First-principles data

amorphous In-Ga-Zn-O (In:Ga:Zn = 4:2:3), In atom (bonded to 4 O; to 5 O without the defect; 2.28 Å from the defect) at an O vacancy with one H 2.2 Å away (charge -1; as H on metal; the missing O was bonded to 2 In and 2 Ga; the metals nearest to the vacant site are In at 1.5 Å, Zn at 1.7 Å, In at 2.3 Å, Ga at 2.8 Å and Ga at 3.7 Å); HSE06 on r²SCAN geometries (remark: such values missed their lab check, which had only other elements; a learned potential made the glass; metals trap two of the electrons, and in HSE06 such forms are almost never as stable as charge +1); ¹¹⁵In nuclear quadrupole coupling constant (C_Q) -222 MHz
amorphous In2O3, In atom (bonded to 5 O; 3.25 Å from the defect) at interstitial H (charge -1; as a hydroxyl; nearest metals In at 2.6 Å, In at 2.7 Å, In at 2.7 Å, In at 2.8 Å and In at 2.9 Å); DFT (r2SCAN) (remark: such values missed their lab check, which had only other elements; a learned potential made the glass; it may ionize in a larger cell; metals trap two of the electrons, and in HSE06 such forms are almost never as stable as charge +1; includes a lasting rearrangement of the glass); ¹¹⁵In nuclear quadrupole coupling constant (C_Q) 185 MHz; η (EFG) 0.02
amorphous In-Ga-Zn-O (In:Ga:Zn = 2:3:1), In atom (bonded to 5 O at 2.07 to 2.19 Å), defect-free, quenched sample 8; LAK on r²SCAN geometries (remark: such values missed their lab check, which had only other elements; a learned potential made the glass); ¹¹⁵In nuclear quadrupole coupling constant (C_Q) 181 MHz
amorphous ternary oxide containing indium and zinc in a mole ratio of 5 to 1, In atom (neighbours O at 2.11, 2.11, 2.17 and 2.22 Å; H at 1.77 Å; nearest metal Zn at 3.18 Å; 1.77 Å from the defect) at an O vacancy holding one H (charge -1; as H on metal; the missing O was bonded to 3 In; nearest metals In at 1.9 Å, In at 2.0 Å, In at 3.4 Å, In at 3.5 Å and Zn at 3.5 Å); LAK on r²SCAN geometries (remark: such values missed their lab check, which had only other elements; a learned potential made the glass; it may ionize in a larger cell; metals trap two of the electrons, and in HSE06 such forms are almost never as stable as charge +1); ¹¹⁵In nuclear quadrupole coupling constant (C_Q) -167 MHz; η (EFG) 0.64